DFT results

| Compound | Symmetry | Case | Functional | Remark | Smallest-magnitude principal value of the ¹⁷O hyperfine tensor [MHz] | ¹⁷O HFC principal value A<sub>ii</sub> (second largest in magnitude) [MHz] | ¹⁷O HFC principal value A<sub>ii</sub> (greatest in magnitude) [MHz] | Core-polarization contribution to the ¹⁷O isotropic hyperfine coupling constant [MHz] |
|---|---|---|---|---|---|---|---|---|
| monoclinic ZrO2 | P21/c | Hf on Zr's site next to interstitial O, charge -1, spin 1/2, about C1 symmetry, nucleus: O with 3 Zr at 2.05 to 2.16 Å, 2.51 Å from the atom with the most spin | HSE | this charge is never the stable one | -2.53 | -2.62 | -20.4 | 4.75 |
| C-type Y<sub>2</sub>O<sub>3</sub> | - | F<sub>O</sub>–Va<sub>O</sub> center, charge 0, spin 1/2, about C1 symmetry, nucleus: O with 4 Y at 2.21 to 2.29 Å, 4.4 Å from the atom with the most spin | HSE | - | -7.08 | -7.23 | -15.4 | 1.76 |